Task: estimate the HSE06+D3 result for C2F6Se [P21/m] (at 3 GPa).
Answer: calculated VBM–CBM gap 4.40 eV